Calculated properties

compound, symmetry, functional, remark, theoretical band gap E_g [eV]
defect chalcopyrite Al2CdTe4, -, DD-r2SCANH with spin-orbit coupling, -, 2.65
Cu2Pd5Pr, I4/mmm, PBEsol, 4f levels left out, 0.00
Sn2CsF5, Imm2, HSE06, -, 4.40
ThSi, Fm-3m, r2SCAN, -, 0.00